At the r2SCAN level, Au5Pd [P4/mmm] shows a formation energy per atom of -0.05 eV/atom.
According to MACE-MPA-0 (machine-learned potential), B2Ni3Pt2 [C2/m] (at a pressure of 3 GPa) has a cell volume per atom of 10.6 Å³/atom.
According to PBEsol, CrIr10V [Imm2] has a cell volume per atom of 13.7 Å³/atom.
According to LDA, FeMn2Ni9 [P-3m1] has a net spin moment of 1.18 Bohr magnetons per atom.
According to PBEsol, AsCl6Ga [R-3] (remark: doubtful: two programs disagree under PBEsol) has a lowest zone-center optical phonon frequency (negative if imaginary) of 44.22 cm-1.
At the r2SCAN level, B4PtV3 [Pmmm] (under biaxial strain of -1.5% in the (001) plane) shows a DOS within ~0.2 eV of EF of 0.770 states/eV per atom, a strain-induced change in total energy of 5.279 meV atom⁻¹ and a mean in-plane stress (negative in compression) of -5.666 GPa.
According to optB88-vdW, Cu6Sn [R-3m] has a DOS within ~0.2 eV of EF of 0.286 states/eV per atom.
At the r2SCAN level, Co6SeSnTe [I4mm] (ferromagnetically ordered) (remark: doubtful) shows a cell volume per atom of 14.6 Å³/atom.
At the r2SCAN level, Co3Ir [C2/m] (remark: doubtful) shows a DOS within ~0.2 eV of EF of 0.879 states/eV per atom.
According to HSE06, BIn3N2P2 [P3m1] (under biaxial strain of -3.6% in the (0001) plane) has a DOS within ~0.2 eV of EF of 0.080 states/eV per atom.
At the PBEsol+D3(BJ) level, Al2GaIn3N6 [Cm] (remark: doubtful: it includes the strain energy of another functional's geometry) shows a formation energy per atom of -0.77 eV/atom.
According to PBEsol, BaCrS2 [P4/nmm] (under biaxial strain of -1.5% in the (001) plane) has a DOS within ~0.2 eV of EF of 0.169 states/eV per atom, a spin polarization around the Fermi energy of 35.53 %, a largest local spin magnetic moment μ_spin of 3.310 μB, a magnetocrystalline anisotropy energy (MAE, easy axis positive) of 0.064 meV atom⁻¹, a K_MCA (> 0 for an easy axis) of 0.459 MJ/m³ and an element-resolved orbital moment for the most magnetic element of -0.021 μB.